| formula | space group | system | theory | remark | result |
|---|---|---|---|---|---|
| C20H12F2N4O4 | Cc | - | rVV10 | - | GH 5.94 GPa; E_VRH 15.71 GPa; νH 0.323 |
| AlGa3S4Cl4 | Cm | - | PET-OMAD-S+D3(BJ) (machine-learned potential) | - | GH 13.12 GPa; E_VRH 33.44 GPa; νH 0.275 |
| In4Al2N3As3 | P3m1 | - | PET-MAD-S 1.6 (machine-learned potential) | - | GH 30.64 GPa; E_VRH 82.35 GPa; single-crystal elastic constant C11 118.0 GPa; single-crystal elastic constant C12 67.22 GPa; single-crystal elastic constant C13 64.23 GPa; single-crystal elastic constant C33 173.6 GPa |
| CrO2 | R3m | cell parameters taken from MoO2 | r²SCAN+D3(BJ) | doubtful: the result may have an error that comes from the set-up or the analysis | GH 44.38 GPa; E_VRH 98.20 GPa; single-crystal elastic constant C11 257.7 GPa; single-crystal elastic constant C12 68.36 GPa; single-crystal elastic constant C13 -13.16 GPa; single-crystal elastic constant C44 22.56 GPa |
| Bi3SbSTe5 | R3m | - | PET-OMat-S+D3(BJ) (machine-learned potential) | - | GH 16.20 GPa; E_VRH 41.92 GPa; single-crystal elastic constant C11 61.51 GPa; single-crystal elastic constant C12 20.87 GPa; single-crystal elastic constant C13 25.33 GPa; single-crystal elastic constant C33 42.31 GPa |
| In2NbSbO8 | P2 | - | CHGNet 0.3.0 (machine-learned potential) | - | GH 43.87 GPa; E_VRH 118.2 GPa; νH 0.347; longitudinal sound speed in the polycrystalline material 5.457 km s⁻¹; isotropic aggregate VS 2.644 km s⁻¹; θD^el 380.0 K |
| SrMg2Ir4Si4 | I-42m | - | PET-MAD-S 1.6 (machine-learned potential) | - | GH 67.28 GPa; E_VRH 174.0 GPa; single-crystal elastic constant C11 225.2 GPa; single-crystal elastic constant C12 66.98 GPa; single-crystal elastic constant C13 108.2 GPa; single-crystal elastic constant C33 258.2 GPa |
| PdAgSn4 | P4/mmm | - | PET-OMAD-S (machine-learned potential) | - | GH 8.68 GPa; E_VRH 25.02 GPa; single-crystal elastic constant C11 82.28 GPa; single-crystal elastic constant C12 72.12 GPa; single-crystal elastic constant C13 58.41 GPa; single-crystal elastic constant C33 89.58 GPa |